## InGaZnO4 in the amorphous state, O atom (of those within 4 Å) whose 1s level changes most at an O vacancy holding two H (charge 0)
HSE06 on r2SCAN geometries results
remark: such values missed their lab check; a learned potential made the glass; some sites aren't minima in HSE06; some sites include a lasting rearrangement of the glass
size of the quadrupole coupling C_Q of ¹⁷O (mean over 15 sites): 4.12 MHz
size of the quadrupole coupling C_Q of ¹⁷O (lowest of 15 sites): 1.79 MHz
size of the quadrupole coupling C_Q of ¹⁷O (highest of 15 sites): 5.36 MHz
scatter (1σ) of the size of the quadrupole coupling C_Q of ¹⁷O (over 15 sites): 1.12 MHz